Simulation summary

| crystal | symmetry | case | theory | remark | result |
|---|---|---|---|---|---|
| near-interface O vacancy in HfSiO4/Si(001) | - | interface 1 (upper Si(001) against HfSiO4) + 0.4 Å into a-HfSiO4 | HISS | one site in one model; shallow levels aren't counted; a lower structure may be missing | stable charge state q for E_F = E_V (Si) 2 e; q(E_F = E_C), Si 0.00 e |
| clean Cu(100) | - | ordered monolayer of the carboxylic acid C12H25NO2 (R-COOH → RCOO* + ½ H2, R = 11-aminoundecyl), 1-molecule cell, 3.94 molecules/nm² | optB88-vdW on rev-vdW-DF2 geometries | not checked against measurements; noisy by about 0.05 eV | work function Φ of the uncoated substrate 4.84 eV |
| gaseous SiHCl3 | - | name: trichlorosilane (TCS) | binary-encounter-Bethe (BEB) theory on G0W0 levels//ωB97X-D3(BJ) | not checked against measurements | electron-impact ionisation rate coefficient for Maxwellian electrons at kT = 2 eV 1.7e-16 m³/s; electron-impact ionisation rate coefficient for Maxwellian electrons at kT = 3 eV 1.9e-15 m³/s; electron-impact ionisation rate coefficient for Maxwellian electrons at kT = 5 eV 1.5e-14 m³/s; electron-impact ionisation rate coefficient for Maxwellian electrons at kT = 10 eV 8.8e-14 m³/s |
| a-In–Ga–Zn–O with cation ratio In:Ga:Zn = 5:1:6 | - | O atom (bonded to 2 In and 2 Zn at 2.08 to 2.14 Å), pristine structure from quench run 5 | HSE06 on r2SCAN geometries | such values missed their lab check; a learned potential made the glass | C_Q (e²qQ/h) of ¹⁷O 4.19 MHz |
| rock salt-type AlN:In,Y (16.7% In, 16.7% Y, relative to all cations) | - | no applied stress, one SQS realization with cell contents Al32In8Y8N48 | LDA | the same calculation in r2SCAN+rVV10 missed its lab check | ΔE vs. wurtzite (B4) 299.0 meV per formula unit |
| the reaction CH3CH2OH* → CH3CHOH* + H* on Rh(111) precovered with 1.9 acac per nm² | - | 1.57 nm² cell, acac: acetylacetonate | harmonic transition-state theory on RPBE//rev-vdW-DF2 | any barrier to entering the layer is left out | log10 of the probability of reaction per impinging gas molecule at 300 °C, provided the layer does not block it -14.1 |
| magnesia | - | complex of a substitutional Sc impurity at the Mg site and a substitutional Sc impurity at the Mg site, most stable geometry for each charge state | HSE06 | the supercell may bias an open shell's anisotropy; not checked against measurements | lowest (most negative or least positive) strain derivative of the formation energy among defect orientations, (001) biaxial tension, charge state +1, Fermi level at the valence band maximum -147 meV/%; (dE_f/dε_∥)_max over orientations, (001) biaxial strain, tension positive, q = +1, E_F = E_VBM -129 meV/%; minimum ∂E_form/∂ε over orientations, uniaxial tension along [110] with lateral relaxation, charge state +1, Fermi level at E_v -95 meV/%; max. dE_f/dε over orientations (uniaxial stress ∥ [110], tensile ε > 0, q = +1, E_F = E_VBM) -45 meV/% |
| [Ti(NO3)(H2O)5]²⁺ dissolved in water | - | pentagonal bipyramidal, doublet, ligand bound by 2 O; ligand, in any protonation state: nitrate | B3LYP-D4/C-PCM with no outer waters | - | bond length r(O-H) at the H bearing the most positive charge 0.972 Å; zero-point energy correction 369.1 kJ/mol; coordination number of the Ti center 7 |
| bare GaN(10-10) surface | - | ordered monolayer of the phosphonic acid C6H2F5O3P (R-PO(OH)2 → RPO3H* + H*, R = pentafluorophenyl, H* on a surface anion), 1-molecule cell, 3.04 molecules/nm² | BEEF-vdW on rev-vdW-DF2 geometries | this kind of calculation missed its lab check; such changes were mostly too negative; protons moved, so the layer isn't quite the equation's product | work function shift ΔΦ on coating (vacuum-level step, excluding band bending) 2.16 eV |
| reaction [Mn(H2O)6]²⁺(aq) + Br⁻(aq) ⇌ [MnBr(H2O)5]⁺(aq) + H2O | - | - | PBE0-D3(BJ)/SMD//B3LYP-D4 with no outer waters | the same calculation in ωB97M-V/SMD missed its lab check; the method's mean absolute error on like measurements is 10.0 log units | log₁₀ K_bind (25 °C) 7.0 |
| near-interface Si dangling bond with three C neighbours in SiO2 on the polar 4H-SiC surfaces | - | 0.8 Å into the 4H-SiC from interface 1, the Si face, (0001), of 4H-SiC against SiO2, total charge 0, reaction: Si-H + H′2 → Si-H′ + HH′ | HSE06 | one path at one site in one model; an end point may not be fully relaxed; the products have a lower arrangement; this method missed its lab check | E_final − [E(isolated neutral passivated site) + E(H2, gas)] 0.19 eV |
| ferroelectric orthorhombic hafnium dioxide | - | complex of an O self-interstitial and a substitutional Ti impurity at the Hf site, charge -1, spin 1/2, about C1 symmetry, nucleus: O with 3 Hf at 2.06 to 2.15 Å, 2.44 Å from the atom with the most spin | HSE06 | this charge is never the stable one; the electron may be partly the host's own | local p-channel spin population (PAW-sphere projection) 0.031 electrons |
| an O vacancy near the interface of orthorhombic Hf0.5Zr0.5O2(100) on amorphous Al2O3 | - | 2.8 Å into the orthorhombic Hf0.5Zr0.5O2 from interface 2, at a site bonded to 2 Hf + 2 Zr | HISS | one site in one model; the same calculation in HSE06 missed its lab check | spacing of the (q/q−1) and (q+1/q) charge transition levels, U_eff = ε(q/q−1) − ε(q+1/q), at q = +1 0.14 eV; spacing of the (q/q−1) and (q+1/q) charge transition levels, U_eff = ε(q/q−1) − ε(q+1/q), at q = 0 1.34 eV; spacing of the (q/q−1) and (q+1/q) charge transition levels, U_eff = ε(q/q−1) − ε(q+1/q), at q = -1 0.33 eV |
| nickel segregated at the Mo(110)∥Si-terminated 3C-SiC(111) coincidence interface | - | areal solute density 1/0.84 nm⁻², commensurate 6:5 surface cells, θ = 19.5°, ε(SiC) = 2.3%, 0.2% | RPBE | the same calculation in r2SCAN missed its lab check; an idealized interface, with no sites tried inside the SiC | Rice-Wang change in work of separation per solute atom, solute on the Mo fracture surface (negative if embrittling) -0.50 eV |
| loss of one Cl atom from adsorbed Al(C2H5)2Cl to the Al/Ru-terminated RuAl(110) surface, leaving Al(C2H5)2* and Cl* | - | - | rev-vdW-DF2 | this method missed its lab check | barrier height from the adsorbed reactant to the transition state 0.29 eV; energy of the activated complex relative to the reactant in the gas phase -2.05 eV |
| amorphous In-Zn oxide (In:Zn = 1:2) | - | O atom (bonded to 1 In and 4 Zn at 1.96 to 2.46 Å), defect-free, quenched sample 3 | r²SCAN | such values missed their lab check; a learned potential made the glass | C_Q (e²qQ/h) of ¹⁷O 1.30 MHz; asymmetry parameter η of the electric field gradient tensor 0.67 |
| decomposition of Ni(CH2CHCH2)2* to Ni(CH2CHCH2)* + CH2CHCH2* on the (110) face of NiAl terminated by both aluminum and nickel and carrying 12.8 Al adatoms per square nanometer | - | simulation cell of 0.94 nm² in the surface plane | rev-vdW-DF2 | this method missed its lab check on clean surfaces' barriers; the surface itself rearranges; it binds differently on the clean surface | change in apparent activation energy relative to the clean surface, both measured from the gas phase -1.11 eV |
| α-quartz SiO2(0001) with 9.7 geminal silanols per nm², then modified (added HF: 1.4 per nm²) | - | recoil ejection of H2O from the surface, kick along the outward normal to the group H2O as a whole, which has no covalent bonds to the surface and whose H is outermost, 1.44 nm² cell at 0 K, one trajectory after a recoil of 0.7655 eV | r2SCAN molecular dynamics | may be off, as the trajectory didn't conserve energy well | change in potential energy ΔU at t = 19.3 fs 0.12 eV; change in potential energy ΔU at t = 38.8 fs 0.30 eV; change in potential energy ΔU at t = 62.8 fs 0.46 eV; change in potential energy ΔU at t = 91.3 fs 0.56 eV |
| ordered Ga0.75Al0.25P | #215 | substitutional La impurity at the Al site, ordered phase of the alloy | r2SCAN with HSE06 band edges + a polaron self-interaction correction | less sure for a partly filled d or f shell; may be too deep | charge-state transition level (0/+) referenced to the VBM 0.20 eV; charge-state transition level (0/+) under the CBM 2.09 eV |
| amorphous oxide of Ga and Zn in the atomic ratio 2:1 | - | O atom (bonded to 1 Ga and 2 Zn; 3.25 Å from the defect) at an O vacancy with one H 2.8 Å away (charge -1; as H on metal; the missing O was bonded to 2 Ga and 1 Zn; the metals nearest to the vacant site are Ga at 1.5 Å, Ga at 1.5 Å, Zn at 2.6 Å, Ga at 3.5 Å and Zn at 3.5 Å) | HSE06 on r2SCAN geometries | such values missed their lab check; a learned potential made the glass; metals trap two of the electrons | C_Q (e²qQ/h) of ¹⁷O 5.64 MHz |
| a-In–Ga–Zn–O with cation ratio In:Ga:Zn = 3:1:1 | - | O atom (bonded to 3 In and 1 Ga; 3.91 Å from the defect) at an O vacancy holding one H (charge +1; as H on metal; the missing O was bonded to 4 In; nearest metals In at 2.1 Å, In at 2.2 Å, In at 2.6 Å, In at 2.6 Å and In at 3.7 Å) | LAK on r2SCAN geometries | such values missed their lab check; a learned potential made the glass | C_Q (e²qQ/h) of ¹⁷O 1.91 MHz |
| ferroelectric orthorhombic (Pca2_1) Hf0.5Zr0.5O2(111) sandwiched between short-circuited Pt(111) electrodes | - | 6 cation planes thick, ordered alloy, fcc Pt strained to fit the film, abrupt single-domain model, polarization counted from cubic fluorite, with 1/2 O added and 1/2 H added for each outermost cation at its top interface | LDA on r2SCAN+rVV10 geometries | not checked against measurements; an electrode reconstructed; such voltages were far off in lab checks, mostly with the wrong sign | built-in voltage V_bi (top minus bottom electron barrier, D = 0) 0.40 V |
| gaseous Cr(C5H5)(CO)3H | - | from the crystal with space group P21/c, Z = 4 per primitive cell | rev-vdW-DF2 | - | dipole moment 4.42 D; lowest normal-mode frequency (harmonic) 33 cm-1; d_avg(Cr–C) 2.057 Å |
| aqueous equilibrium [Ce(H2O)8]³⁺ + C2F3O2⁻ ⇌ [Ce(C2F3O2)(H2O)8]²⁺ | - | ligand, in any protonation state: trifluoroacetate | r2SCAN-D4/SMD//B3LYP-D4 with no outer waters | the same calculation in ωB97M-V/SMD missed its lab check; the method's mean absolute error on like measurements is 10.1 log units; Ce's f orbital was held fixed, which can move it by several kJ/mol | log₁₀ K_bind (25 °C) 3.5 |
| NbOI2-type monolayer of NbOFCl (F above, Cl below) | - | paraelectric phase, fully relaxed | GGA-PBEsol | not checked against measurements | total energy minus that of the polar form 6.14 meV per 8-atom cell |
| surface step AlH2(acac)* → AlH2* + acac* on the Ir(111) surface | - | acac: acetylacetonate | harmonic transition-state theory on rev-vdW-DF2 | this method missed its lab check on barriers; a bond is so stretched that an adsorbate may be little more than its pieces; the barrier may be far too high, as the path may not begin at the reactant's lowest pose | lg(k_fwd/s⁻¹) at 200 °C -12.9; lg(k_fwd/s⁻¹) at 300 °C -8.7; lg(k_fwd/s⁻¹) at 400 °C -5.7; log₁₀(k_−1/s⁻¹), reverse step, per site with θ = 1 for each reacting adsorbate, T = 300 °C 5.0 |
| a-Al3O3N | - | one triplet O2 molecule, at one cell's bottleneck, in a ring of 5 Al and 5 O atoms, centred 1.22 Å from the nearest atom of the undisturbed glass, closest contact O to O 1.98 Å | r2SCAN on r2SCAN+rVV10 geometries | not checked against measurements; a learned potential made the glass; bonds of the glass change; the search can miss sites where the gas takes an electron or reacts; for the intact gas, which may also react with the glass; the gas is partly an ion, which semilocal DFT favours; some of the gas's spin passes to the glass; a lower path may be missing | E_a for permeation (highest transition state on the easiest route through the glass vs. the free gas) 5.51 eV; overall diffusion barrier along the optimal minimum-energy path (MEP) through the glass, referenced to the lowest-energy site 4.20 eV |
| product complex of the gas-phase abstraction Ru(CH3)Cp(CO)2 + O → Ru(CH2)Cp(CO)2 + OH | - | S = 1 | PW6B95-D3(BJ)//ωB97X-D3(BJ) | not checked against measurements | enthalpy at 298 K with respect to the infinitely separated reactants -43.7 kJ/mol |
| Ni(C2H3O2)3(H2O)3⁻ (aq) | - | octahedral, triplet, ligand bound by 3 carboxyl O; ligand, in any protonation state: acetate | ωB97M-V/SMD//B3LYP-D4 with no outer waters | - | highest occupied MO energy -9.523 eV; orbital energy of the possibly diffuse LUMO 0.807 eV; solvation energy from a continuum solvent model -262.8 kJ/mol; magnitude of the dipole moment with the center of mass as origin 3.16 D |
| a-HfSiO4 | - | reaction Si-O + CH3OH → Si-OCH3 + H-O of one molecule with one Si-O bond, one Si–O site (1.6 Å) chosen for a low transition state, Si attacked and bonded to 4 O, O leaving and bonded to 1 Si and 1 Hf at 151° to the bond, at the saddle point of the reaction | r2SCAN+rVV10 | a learned potential made the glass; the attacked bond doesn't fully break | wavenumber of the imaginary mode with the remaining glass immobilised 699 cm-1; distance between the attacked Si and the leaving O 1.73 Å; Si–O distance (attacked atom to the molecule's O) 1.79 Å; O–H distance (O from the molecule, H the transferred atom) 1.32 Å; distance d(O–H) between the leaving and transferred atoms 1.14 Å |
| diamond cubic Si | Fd-3m | Ca on Si's site | HSE06 | a charge may not be stable; not converged with the cell's size; unreliable, as a larger cell changes the relaxation energy greatly | reorganisation energy λ for hole capture by a centre of charge -1 0.22 eV; mean phonon energy ħω for hole capture at q = -1 28 meV |
| sixfold-coordinated site on the α-AlF3 (01-12) surface | - | ligand transfer F* + AlCl(CH3)2 → CH3* + AlFCl(CH3), which hands CH3 to a top Al atom (originally bonded to 6 F; already with 1 CH3 in place of as many F), lateral cell area of 1.92 nm² | HSE06-D3(BJ)//r2SCAN+rVV10 | r2SCAN+rVV10 missed its lab check on barriers; a lower path may exist | energy barrier from the adsorbed state 2.19 eV; transition state energy with respect to the separated reactants 0.09 eV; reverse activation energy from the adsorbed products 0.53 eV |